First-principles data

According to r²SCAN+rVV10 with spin–orbit coupling, an adatom of K on free-standing monolayer 1T-PtS2 (remark: such values missed their lab check) has a donor level (1+/0) above E_v of 1.56 eV, a donor level (1+/0) below E_c of 0.46 eV, a (+1/0) charge transition level relative to the vacuum level of -5.04 eV, an acceptor level (0/1−) above E_v of 2.38 eV, an acceptor level (0/1−) below E_c of -0.37 eV and a (0/-1) charge transition level relative to the vacuum level of -4.21 eV.
According to RPBE//rev-vdW-DF2, Al(CH3CH(CH2)CH3)3(ads) on RhAl(110) terminated by a mixed Al/Rh layer (remark: the same calculation in rev-vdW-DF2 missed its lab check; some starts fell apart, so it may be short-lived) has an E_ads (negative if bound) of 0.54 eV and a formation energy with Al(s), CH4(g) and H2(g) as reference states of 10.19 eV.
According to r²SCAN+rVV10, pseudomorphic silver on rhenium (0001) (1 monolayer) has a surface work function of 4.80 eV, a minimum first-layer–substrate Re distance of 2.94 Å, a net Bader charge per atom of the first layer of -0.07 e, an absolute Hirshfeld spin moment per atom of the top layer of 0.00 μB and an E_d − E_F of the surface layer of -4.51 eV.
At the HSE06 on r²SCAN+rVV10 geometries level, zirconium-doped zinc blende GaN, 12.5% of cation sites, with vacancy compensation on 4.17% of cation sites (stress-free, one quasi-random Ga40Zr6N48 cell) (remark: this method missed its lab check) shows a computed band gap E_g (counting any defect levels) of 2.6 eV.
According to HISS, oxygen vacancy (V_O) in amorphous InGaZnO4 quenched at 270 K/ps (168-atom sample no. 8, Fermi level at the conduction band minimum, against ½O2) (remark: a learned potential made the glass; not checked against measurements; corrected for the glass's own relaxation) has a lowest defect formation energy over all sites, charge state +2 of 3.66 eV.
At the r²SCAN+rVV10 on rescaled rev-vdW-DF2 geometries level, H at a subsurface interstitial site of the Al/Sc-terminated Al3Sc(111) surface (1.1 H atoms/nm², most stable site 2.15 to 4.3 Å deep) (remark: the same calculation in rev-vdW-DF2 missed its lab check on pure metals) shows a reaction energy ΔE for 1/2 H2(g) → absorbed H (ΔE < 0 exothermic) of 0.45 eV and an energy relative to adsorbed H of 0.98 eV.
According to HSE06-D3(BJ)//r²SCAN+rVV10, an inhibitor layer of butanethiol (bound by BuSH + OH* → C4H9S* + H2O) on amorphous Ta2O5 surface bearing 4.7 OH groups per nm² (1.27 nm² cell) (remark: r2SCAN+rVV10 missed its lab check on layers' densities and losses; one patch of a glass that a learned potential made; the full layer is unfavourable at 200 °C and 100 Pa; the slab has a lower form) has a stepwise reaction energy per added molecule for a coverage increase from 2.4 to 3.1 molecules/nm² of -0.17 eV and a stepwise reaction energy per added molecule for a coverage increase from 3.1 to 3.9 molecules/nm² of 0.21 eV.
At the LDA on r²SCAN+rVV10 geometries level, a freestanding polar orthorhombic (Pmn2_1) HfO2 (101) slab with 6 cation layers (indexed on a 3.4 × 5.1 × 3.8 Å cell, 1×2 cell, with 1 × (O²⁻ added on the positive face and O²⁻ taken off on the negative face) per 52 Å² cell) (remark: not checked against measurements) shows a parent-crystal ΔE vs. bulk monoclinic (P21/c) of 101.0 meV per cation.